[HSE06 on r2SCAN geometries] non-crystalline InGaZnO₄, O atom (bonded to 2 Ga and 1 Zn; 3.01 Å from the defect) at an O vacancy (charge 0; the missing O was bonded to 2 Ga and 1 Zn; nearest metals Ga at 1.6 Å, Ga at 1.6 Å, Zn at 2.0 Å, Zn at 3.8 Å and In at 3.8 Å) (remark: such values missed their lab check; a learned potential made the glass): ¹⁷O C_Q = 4.23 MHz